Calculated properties

formula  symmetry  functional  remark  calculated band gap [eV]
WMoO₆  Amm2, No. 38  DFT-LDA  doubtful: the gap is so narrow that the bands may be crossed or inverted  0.07